DFT results

According to DFT (PBEsol), K2Na2PoSe (space group P4/nmm, #129) has an average volume per atom of 32.4 Å³ per atom.

According to r2SCAN meta-GGA, BeAg2SnSe4 (space group I-42m) has an average volume per atom of 24.5 Å³ per atom.